{"formula": "BaRhCu2", "sg": "R-3m", "case": "(11-20) surface, 4.3 Å film", "xc": "rev-vdW-DF2", "work function φ [eV]": 3.77}
{"formula": "hexagonal W2Mo5C7", "sg": "No. 187", "case": "Si_{C} center (site 2 of 4), with 14.3% silicon", "xc": "r2SCAN meta-GGA", "N(E) within ~0.4 eV of EF [states/eV per atom]": 0.307}
{"formula": "trigonal Hg2Zn4S5Se", "sg": "No. 156", "case": "neutral Va_{Hg} center (site 2 of 2), 36-atom simulation cell, with respect to the elemental phases", "xc": "DFT (PBEsol)", "defect formation energy [eV]": 2.20}
{"formula": "triclinic Lu5Sc3C6", "sg": "No. 1", "xc": "HSE06 hybrid DFT", "shear sound speed (polycrystalline) [km s⁻¹]": 2.502, "Debye temperature derived from elastic moduli [K]": 336.7}